First-principles data

CuPt-ordered In0.5Ga0.5Sb by revPBE (remark: doubtful: it includes the strain energy of another functional's geometry) → structural energy difference relative to the Cm form -167.3 meV atom⁻¹
ditantalum pentoxide (Ta2O5) (space group Pmmn) by GGA-PBEsol → structural energy difference relative to the Cm form -29.24 meV atom⁻¹
MgZn2O3 (space group Imm2) by LDA (remark: doubtful: it includes the strain energy of another functional's geometry) → structural energy difference relative to the Cm form -0.84 meV atom⁻¹
2H-carborundum (space group P6_3mc) by GFN1-xTB (tight binding) → structural energy difference relative to the Cm form -188.3 meV atom⁻¹
ordered ZnS0.5Se0.5 (space group P-4m2) by vdW-DF-cx → structural energy difference relative to the Cm form 3.67 meV atom⁻¹
ordered Ga0.5Al0.5Sb (space group P3m1) by vdW-DF-cx (remark: doubtful: it includes the strain energy of another functional's geometry) → structural energy difference relative to the Cm form 0.79 meV atom⁻¹
ordered Mg0.5Zn0.5O (space group P3m1) by r2SCAN+D4 (remark: doubtful: it includes the strain energy of another functional's geometry) → structural energy difference relative to the Cm form -1.11 meV atom⁻¹
zinc blende Si0.5Ge0.5 by LDA (remark: doubtful: it includes the strain energy of another functional's geometry) → structural energy difference relative to the Cm form -2.33 meV atom⁻¹
beta-quartz silicon(IV) oxide by BKS (force field) (remark: doubtful) → structural energy difference relative to the Cm form -153.4 meV atom⁻¹
CuPt-ordered In0.5Ga0.5As (space group R3m) by GGA-PBEsol (remark: doubtful: it includes the strain energy of another functional's geometry) → structural energy difference relative to the Cm form 14.55 meV atom⁻¹
Au1 In1 (space group R-3m) by PET-OMAD-S (machine-learned potential) (remark: doubtful: it relaxed to a cell whose proportions differ from the given one's by over 8%) → structural energy difference relative to the Cm form -28.94 meV atom⁻¹
ordered Si0.5Sn0.5 (space group P6_3mc) by r2SCAN+rVV10 → structural energy difference relative to the Cm form 40.08 meV atom⁻¹
Pb1 S2 Sn1 (space group Pmc2_1) by GGA-PBEsol (remark: doubtful: it includes the strain energy of another functional's geometry) → structural energy difference relative to the Cm form -7.36 meV atom⁻¹
zinc tin trioxide (ZnSnO3) (space group R3c) by GGA-PBE → structural energy difference relative to the Cm form -147.2 meV atom⁻¹
ordered PbZr0.5Hf0.5O3 (space group P4mm) by r²SCAN (remark: doubtful: it includes the strain energy of another functional's geometry) → structural energy difference relative to the Cm form 10.79 meV atom⁻¹
Cu1 Hf1 (space group R-3m) by GGA-PBE (remark: doubtful: it includes the strain energy of another functional's geometry) → structural energy difference relative to the Cm form 284.4 meV atom⁻¹
ordered CdSe0.25Te0.75 (space group Pmm2) by r²SCAN → structural energy difference relative to the Cm form -5.45 meV atom⁻¹
cadmium metastannate (CdSnO3) (space group Pnma) by SevenNet-0 (machine-learned potential) → structural energy difference relative to the Cm form -95.43 meV atom⁻¹